P63/mmc GaS(0001) on 6H SiC(0001)B was studied in r2SCAN+rVV10 with HSE06 band edges, where its valence offset (film less substrate) equals -0.97 eV and its conduction offset (film less substrate) equals -1.60 eV.
Within HSE, an AgInS₂(110)/MgSiAs₂(110) heterostructure (remark: not checked against measurements) is found to have a valence offset (film less substrate) of -0.56 eV and a conduction offset (film less substrate) of -0.85 eV.
Within r2SCAN+rVV10 with HSE06 band edges, a BaHI(001)/Cu₂HgGeS₄(001) heterostructure is found to have a valence offset (film less substrate) of -0.97 eV and a conduction offset (film less substrate) of 1.44 eV.
Within r2SCAN+rVV10, a ZnSnAs₂(110)/InGaAs₂(100) [zincblende (110)] heterostructure (remark: not checked against measurements) is found to have a valence offset (film less substrate) of 0.03 eV and a conduction offset (film less substrate) of 0.07 eV.
a RbCaF₃(100)/SrIn₂O₄(001) heterostructure was studied in r2SCAN+rVV10 with HSE06 band edges, where its valence offset (film less substrate) equals -3.00 eV and its conduction offset (film less substrate) equals 2.23 eV.
Within r2SCAN+rVV10 with HSE06 band edges, an InPS₄(100)/GeSe(100) heterostructure is found to have a valence offset (film less substrate) of -2.41 eV and a conduction offset (film less substrate) of -0.28 eV.
a MgS(100)/TiNiSn(100) heterostructure was studied in r2SCAN+rVV10 with HSE06 band edges, where its valence offset (film less substrate) equals -2.22 eV and its conduction offset (film less substrate) equals 1.02 eV.
Within r2SCAN+rVV10 with HSE06 band edges, a BeO(101̄0)/MgGeAs₂(110) heterostructure is found to have a valence offset (film less substrate) of -3.62 eV and a conduction offset (film less substrate) of 4.46 eV.
a CaSnF₆(011̄2)/CaP(101̄0) heterostructure was studied in r2SCAN+rVV10 with HSE06 band edges, where its valence offset (film less substrate) equals -7.26 eV and its conduction offset (film less substrate) equals -0.32 eV.
Within r2SCAN+rVV10 with HSE06 band edges, Ibam SiSe2(110) on Pnma GeSe(100) is found to have a valence offset (film less substrate) of -1.41 eV and a conduction offset (film less substrate) of -0.08 eV.
a Ca₂AsI(0001)/ThCl₄(100) heterostructure was studied in r2SCAN+rVV10 with HSE06 band edges, where its valence offset (film less substrate) equals 3.64 eV and its conduction offset (film less substrate) equals 0.66 eV.
an AlInAs₂(112) [zincblende (110)]/AlAs(110) heterostructure was studied in r2SCAN+rVV10 (remark: not checked against measurements), where its valence offset (film less substrate) equals 0.39 eV and its conduction offset (film less substrate) equals -0.16 eV.
Within r2SCAN+rVV10 with HSE06 band edges, an AlP(110)/Ge(110) heterostructure is found to have a valence offset (film less substrate) of -1.96 eV.
Within r2SCAN+rVV10 with HSE06 band edges, a PbS(100)/RbLaSe₂(101̄1) heterostructure is found to have a valence offset (film less substrate) of 1.01 eV.
Within HSE, F-43m CuBr(100) on I-42d ZnGeAs2(100), fit 2 (remark: not checked against measurements) is found to have a valence offset (film less substrate) of 0.16 eV and a conduction offset (film less substrate) of 1.29 eV.
a Mg₃Nb₆O₁₁(101̄0)/BaTe₂(101) heterostructure was studied in r2SCAN+rVV10 with HSE06 band edges, where its valence offset (film less substrate) equals -0.68 eV and its conduction offset (film less substrate) equals -0.57 eV.
Within r2SCAN+rVV10 with HSE06 band edges, an AgAlS₂(103)/CuAlSe₂(103) heterostructure, lattice match 2 (remark: not checked against measurements) is found to have a valence offset (film less substrate) of -1.03 eV and a conduction offset (film less substrate) of -0.15 eV.
Within r2SCAN+rVV10 with HSE06 band edges, an Y₂SiO₅(111̄)/Sr₂Si(010) heterostructure is found to have a valence offset (film less substrate) of -5.08 eV and a conduction offset (film less substrate) of 0.68 eV.
Within r2SCAN+rVV10 with HSE06 band edges, a Sr₂PdO₃(001)/TmN(100) heterostructure (remark: 4f levels left out) is found to have a valence offset (film less substrate) of -1.16 eV and a conduction offset (film less substrate) of -0.07 eV.
Within r2SCAN+rVV10 with HSE06 band edges, a WS₂(0001)/tetragonal ZrO₂(101) heterostructure is found to have a valence offset (film less substrate) of 2.87 eV and a conduction offset (film less substrate) of -1.31 eV.
a Li₃NbO₄(110)/LaInO₃(001) heterostructure was studied in r2SCAN+rVV10 with HSE06 band edges, where its valence offset (film less substrate) equals -0.90 eV and its conduction offset (film less substrate) equals 0.24 eV.
Within r2SCAN+rVV10 with HSE06 band edges, P21 HfZrO4(001) [ferroelectric hafnia (100)] on P42/mcm AgTaF6(001) is found to have a valence offset (film less substrate) of -0.09 eV and a conduction offset (film less substrate) of 0.43 eV.
Within r2SCAN+rVV10 with HSE06 band edges, a Cu₂CdSiTe₄(110)/HoN(100) heterostructure (remark: 4f levels left out) is found to have a valence offset (film less substrate) of -0.07 eV and a conduction offset (film less substrate) of 0.24 eV.
a Ca₄Al₆O₁₃(100)/Ca₂PI(101̄4) heterostructure was studied in r2SCAN+rVV10 with HSE06 band edges, where its valence offset (film less substrate) equals -3.94 eV and its conduction offset (film less substrate) equals -0.67 eV.